Simulation summary

O₂Zr in #29, In at the Zr position, 1-in-8 replacement / DFT (LDA) (remark: doubtful: it includes the strain energy of another functional's geometry) / energy of substitution 8.00 eV
Bi₃SbTe₆ in #11, Zr at the Bi position (site 2 of 3), 1-in-12 replacement / DFT (LDA) (remark: doubtful: it includes the strain energy of another functional's geometry) / energy of substitution -1.47 eV
Mg2Y3Au2AgIn in Cm, Cu substituting for Au, 1 in 6 / DFT-PBEsol / energy of substitution 1.48 eV
Ta2PdS6 in C2/m, W substituting for Ta, 1 in 6 / rVV10 / energy of substitution 1.71 eV
Sb₃Sn in #25, As at the Sb position (next to 2 Sb and 4 Sn), 1-in-24 replacement / r²SCAN+SOC (remark: doubtful: it includes the strain energy of another functional's geometry) / energy of substitution -0.07 eV
MoSi2-type Ti2Pd in I4/mmm, Sc substituting for Ti, 1 in 18 / DFT-PBEsol / energy of substitution 0.14 eV
delta′-NNb in #194, In at the Nb position, 1-in-18 replacement / PET-OMat-S (machine-learned potential) / energy of substitution 4.01 eV
M'-O₄TaY, Ru at the Ta position, 1-in-4 replacement / DFT-r2SCAN / energy of substitution 7.90 eV
Au₂RhY in #123, Hf at the Y position, 1-in-8 replacement / DFT-HSE06 / energy of substitution 0.81 eV
Ag3Cu2 in P4/mmm, Zn substituting for Ag (next to 12 Ag), 1 in 24 / r²SCAN+rVV10 (remark: doubtful) / energy of substitution -0.11 eV
IrSn₂Zr₆ in #189, Bi at the Sn position, 1-in-6 replacement / DFT-PBEsol / energy of substitution 0.33 eV
Al₄Ni₃Rh in #123, Mn at the Ni position (site 1 of 2), 1-in-12 replacement / DFT-HSE06 / energy of substitution 2.38 eV